1. Zr2N2ClBr (R3m), 2D sheet, 2 ML: DFT-LDA cleaving energy 0.16 J/m^2
2. BiSbSeTe2 (Pm), 2D sheet, 1L: PBE+D3(BJ) cleaving energy 0.46 J/m^2